Formula	Symmetry	Case	Theory	Remark	Result	experimental value
Cu3In	P-3m1	2 GPa	DFT (LDA)	-	V/N 13.6 A^3/atom	-
BAlAsN	P3m1	-	DFT (LDA)	-	c13 49.83 GPa; c33 358.6 GPa; c44 73.05 GPa; ν_VRH 0.217; longitudinal wave velocity of the polycrystalline aggregate 8.287 km/s; polycrystalline transverse sound velocity 4.981 km/s	-
HgTe	P63mc	-	DFT-PBEsol	-	volumetric mass density 7.869 g/cm^3; average nearest-neighbor distance 2.820 Å; a-axis lattice constant 4.607 Å; c lattice constant 22.61 Å; ⟨d⟩ from the Te site to its 4 NNs 2.823 Å	HgTe (coloradoite, F-43m): density 8.0855 g/cm³ (X-ray)
MgTc4O8	R-3m	-	MS2	doubtful: it includes the strain energy of another functional's geometry	E_form -1.58 eV per atom	-
MnNi2O4	Fd-3m	-	DFT-PBE	not the ground state; doubtful	DOS within ~0.4 eV of E_F 0.617 states/eV per atom; near-E_F spin polarization 47.24 %	-
Co2Cu	P-3m1	biaxial ε_∥ = +1.5%, (0001) plane	PET-OMat-S (machine-learned potential)	-	V/N 11.4 A^3/atom	-
Co2Si	P63/mmc	6 GPa	DFT (r2SCAN)	-	a-axis lattice constant 3.826 Å; c lattice constant 4.789 Å; volumetric mass density 7.985 g/cm^3; average nearest-neighbor distance 2.271 Å	Co2Si (Pnma) at ambient pressure: density 7.46 g/cm³ (X-ray)
Ti2Ta2NbCo5	P4/mmm	biaxial ε_∥ = +3%, (110) plane	vdW-DF	-	V/N 14.4 A^3/atom	-